Simulation summary

Within r2SCAN+rVV10, Ni3Te5 [C2/m] is found to have a density of 7.88 g/cm³, a cohesive energy of 3.62 eV/atom and a states at Fermi level of 0.589 per eV per atom.
ZnGeF4 [P2_1] was studied in r²SCAN, where its density equals 4.28 g/cm³, its energy above competing phases equals 46 meV/atom and its cohesive energy equals 3.85 eV/atom.